When Fm-3m Pd(111) on P42/nmc ZrO2(101) is calculated with r2SCAN+rVV10, the shortest interfacial contact distance is 2.08 Å and the interface dipole barrier is 0.277 eV.